DFT results

At the scalar-relativistic PBE0 level, the isolated neutral Hg–Bi diatomic system (state: lowest found, energy reference: free atoms) (remark: not checked against measurements) shows an interatomic potential at 1 Å of 428.9 eV and an interatomic potential at 1.1 Å of 276.0 eV.
According to scalar-relativistic CCSD(T), the isolated neutral Cr–In diatomic system (state: lowest found, energy reference: free atoms) (remark: not checked against measurements; less sure, as one determinant describes the pair poorly) has an interatomic potential at 1.2 Å of 68.80 eV and an interatomic potential at 1.3 Å of 46.09 eV.
According to scalar-relativistic CCSD(T), the isolated neutral Zr–Re diatomic system (state: lowest found, energy reference: free atoms) (remark: not checked against measurements; lacks spin-orbit coupling, which matters here) has an interatomic potential at 1.1 Å of 133.2 eV, an interatomic potential at 1.2 Å of 79.79 eV, an interatomic potential at 1.3 Å of 46.66 eV, an interatomic potential at 1.4 Å of 26.01 eV, an interatomic potential at 1.5 Å of 13.27 eV and an interatomic potential at 1.6 Å of 5.624 eV.
At the scalar-relativistic LDA level, the isolated neutral H–Lu diatomic system (state: lowest found, energy reference: free atoms) (remark: not checked against measurements) shows an interatomic potential at 0.3 Å of 484.5 eV, an interatomic potential at 0.35 Å of 330.1 eV, an interatomic potential at 0.4 Å of 233.3 eV, an interatomic potential at 0.45 Å of 168.9 eV, an interatomic potential at 0.5 Å of 124.1 eV and an interatomic potential at 0.6 Å of 69.42 eV.
According to scalar-relativistic LDA, the isolated neutral C–K diatomic system (state: lowest found, energy reference: free atoms) (remark: not checked against measurements) has an interatomic potential at 0.1 Å of 8549.9 eV, an interatomic potential at 0.125 Å of 6015.2 eV, an interatomic potential at 0.15 Å of 4454.8 eV, an interatomic potential at 0.2 Å of 2673.3 eV, an interatomic potential at 0.25 Å of 1706.4 eV and an interatomic potential at 0.3 Å of 1134.9 eV.
At the scalar-relativistic PBE0 level, the isolated neutral P–Lu diatomic system (state: lowest found, energy reference: free atoms) (remark: not checked against measurements) shows an interatomic potential at 0.25 Å of 9969.1 eV, an interatomic potential at 0.3 Å of 6314.8 eV, an interatomic potential at 0.35 Å of 4211.7 eV, an interatomic potential at 0.4 Å of 2925.5 eV, an interatomic potential at 0.45 Å of 2082.8 eV and an interatomic potential at 0.5 Å of 1502.4 eV.
According to scalar-relativistic PBE0, the isolated neutral Cu–I diatomic system (state: lowest found, energy reference: free atoms) (remark: not checked against measurements) has an interatomic potential at 0.7 Å of 717.5 eV, an interatomic potential at 0.8 Å of 435.5 eV, an interatomic potential at 0.9 Å of 262.9 eV, an interatomic potential at 1 Å of 159.2 eV, an interatomic potential at 1.1 Å of 97.65 eV and an interatomic potential at 1.2 Å of 60.63 eV.
According to scalar-relativistic MP2, the isolated neutral H–Si diatomic system (state: lowest found, energy reference: free atoms) (remark: not checked against measurements) has an interatomic potential at 0.25 Å of 233.4 eV, an interatomic potential at 0.3 Å of 163.1 eV, an interatomic potential at 0.35 Å of 120.2 eV, an interatomic potential at 0.4 Å of 91.99 eV, an interatomic potential at 0.45 Å of 71.93 eV and an interatomic potential at 0.5 Å of 56.81 eV.
At the scalar-relativistic r2SCAN level, an isolated pair of neutral Ag and Hg atoms (lowest electronic state found, relative to the separate atoms) (remark: not checked against measurements) shows an interatomic potential at 0.4 Å of 8322.5 eV, an interatomic potential at 0.45 Å of 5801.5 eV, an interatomic potential at 0.5 Å of 4173.3 eV, an interatomic potential at 0.6 Å of 2318.0 eV, an interatomic potential at 0.7 Å of 1337.9 eV and an interatomic potential at 0.8 Å of 790.8 eV.
According to scalar-relativistic LDA, an isolated pair of neutral C and Ge atoms (lowest electronic state found, relative to the separate atoms) (remark: not checked against measurements) has an interatomic potential at 1.5 Å of -3.334 eV.
At the scalar-relativistic Hartree-Fock level, the isolated neutral Cu–Tc diatomic system (state: lowest found, energy reference: free atoms) (remark: not checked against measurements) shows an interatomic potential at 0.7 Å of 563.3 eV, an interatomic potential at 0.8 Å of 324.1 eV, an interatomic potential at 0.9 Å of 196.0 eV, an interatomic potential at 1 Å of 122.5 eV, an interatomic potential at 1.1 Å of 78.42 eV and an interatomic potential at 1.2 Å of 51.41 eV.
According to scalar-relativistic ωB97M-V, the isolated neutral K–Mo diatomic system (state: lowest found, energy reference: free atoms) (remark: not checked against measurements) has an interatomic potential at 0.6 Å of 831.0 eV, an interatomic potential at 0.7 Å of 508.0 eV, an interatomic potential at 0.8 Å of 314.5 eV, an interatomic potential at 0.9 Å of 194.4 eV, an interatomic potential at 1 Å of 124.8 eV and an interatomic potential at 1.1 Å of 82.47 eV.
At the scalar-relativistic MP2 level, the isolated neutral H–Y diatomic system (state: lowest found, energy reference: free atoms) (remark: not checked against measurements) shows an interatomic potential at 1.2 Å of 2.450 eV, an interatomic potential at 1.3 Å of 0.559 eV, an interatomic potential at 1.4 Å of -0.761 eV and an interatomic potential at 1.5 Å of -1.663 eV.
At the scalar-relativistic PBE0 level, the isolated neutral Mn–Xe diatomic system (state: lowest found, energy reference: free atoms) (remark: not checked against measurements) shows an interatomic potential at 0.7 Å of 657.4 eV, an interatomic potential at 0.8 Å of 411.6 eV, an interatomic potential at 0.9 Å of 265.9 eV, an interatomic potential at 1 Å of 171.7 eV, an interatomic potential at 1.1 Å of 112.3 eV and an interatomic potential at 1.2 Å of 76.07 eV.
According to scalar-relativistic Hartree-Fock, the isolated neutral Tc–La diatomic system (state: lowest found, energy reference: free atoms) (remark: not checked against measurements) has an interatomic potential at 0.8 Å of 662.7 eV, an interatomic potential at 0.9 Å of 422.1 eV, an interatomic potential at 1 Å of 269.1 eV, an interatomic potential at 1.1 Å of 169.7 eV, an interatomic potential at 1.2 Å of 106.5 eV and an interatomic potential at 1.3 Å of 66.86 eV.
According to scalar-relativistic PBE0, the isolated neutral Ni–Ag diatomic system (state: lowest found, energy reference: free atoms) (remark: not checked against measurements) has an interatomic potential at 2.2 Å of -1.466 eV.
According to scalar-relativistic ωB97M-V, the isolated neutral Cl–Cr diatomic system (state: lowest found, energy reference: free atoms) (remark: not checked against measurements) has an interatomic potential at 0.5 Å of 842.4 eV, an interatomic potential at 0.6 Å of 496.3 eV, an interatomic potential at 0.7 Å of 298.9 eV, an interatomic potential at 0.8 Å of 176.4 eV, an interatomic potential at 0.9 Å of 106.6 eV and an interatomic potential at 1 Å of 68.06 eV.
At the scalar-relativistic PBE0 level, the isolated neutral Ar–Nb diatomic system (state: lowest found, energy reference: free atoms) (remark: not checked against measurements) shows an interatomic potential at 0.25 Å of 7993.6 eV, an interatomic potential at 0.3 Å of 5263.9 eV, an interatomic potential at 0.35 Å of 3673.4 eV, an interatomic potential at 0.4 Å of 2579.8 eV, an interatomic potential at 0.45 Å of 1835.5 eV and an interatomic potential at 0.5 Å of 1347.3 eV.
At the scalar-relativistic Hartree-Fock level, the isolated neutral Cl–Hg diatomic system (state: lowest found, energy reference: free atoms) (remark: not checked against measurements) shows an interatomic potential at 2.2 Å of -0.412 eV.
According to scalar-relativistic LDA, the isolated neutral F–Lu diatomic system (state: lowest found, energy reference: free atoms) (remark: not checked against measurements) has an interatomic potential at 0.2 Å of 10038.0 eV, an interatomic potential at 0.25 Å of 6127.5 eV, an interatomic potential at 0.3 Å of 3965.6 eV, an interatomic potential at 0.35 Å of 2636.9 eV, an interatomic potential at 0.4 Å of 1805.6 eV and an interatomic potential at 0.45 Å of 1275.1 eV.
At the scalar-relativistic MP2 level, the isolated neutral S–Hg diatomic system (state: lowest found, energy reference: free atoms) (remark: not checked against measurements) shows an interatomic potential at 0.45 Å of 2507.2 eV, an interatomic potential at 0.5 Å of 1820.6 eV, an interatomic potential at 0.7 Å of 615.3 eV, an interatomic potential at 0.8 Å of 371.5 eV, an interatomic potential at 0.9 Å of 226.1 eV and an interatomic potential at 1 Å of 140.1 eV.
At the scalar-relativistic ωB97M-V level, the isolated neutral Se–Br diatomic system (state: lowest found, energy reference: free atoms) (remark: not checked against measurements) shows an interatomic potential at 2.2 Å of -2.333 eV.
At the scalar-relativistic LDA level, the isolated neutral P–Ca diatomic system (state: lowest found, energy reference: free atoms) (remark: not checked against measurements) shows an interatomic potential at 1 Å of 77.86 eV, an interatomic potential at 1.1 Å of 48.83 eV, an interatomic potential at 1.2 Å of 30.84 eV, an interatomic potential at 1.3 Å of 19.71 eV, an interatomic potential at 1.4 Å of 12.75 eV and an interatomic potential at 1.5 Å of 8.273 eV.
At the scalar-relativistic Hartree-Fock level, an isolated pair of neutral Ar and La atoms (lowest electronic state found, relative to the separate atoms) (remark: not checked against measurements) shows an interatomic potential at 3.25 Å of 0.237 eV and an interatomic potential at 3.5 Å of 0.157 eV.